Simulation summary

compound & space group & functional & remark & energy of formation [eV/atom] & experimental value \\
\hline
HfZr$_3$NbN$_5$ & I4mm & LDA & doubtful: it includes the strain energy of another functional's geometry & -2.23 & - \\
ZrTa2Ir2Ga2 & R-3m & GGA-PBEsol & - & -0.53 & - \\
SnSO5 & C2/c & HSE & - & -1.50 & - \\
BaSr$_3$Mg$_2$Si$_4$O$_{14}$ & Cm & vdW-DF-C09 & doubtful: it includes the strain energy of another functional's geometry & -3.18 & - \\
PuRh3 & Pm-3m & GGA-PBEsol & doubtful: the reference from which the result counts may be unsound & -0.21 & formation enthalpy -198 kJ/mol, or -0.513 eV/atom (298 K, Knudsen effusion mass spectrometry) \\
In5P4Sb & Imm2 & MACE-MPA-0 (machine-learned potential) & - & -0.19 & - \\
VPt4Pd2 & C2/m & SevenNet-0 (machine-learned potential) & - & -0.26 & - \\
CaMn$_2$C$_2$ & Fddd & r²SCAN & doubtful: it includes the strain energy of another functional's geometry & -0.12 & - \\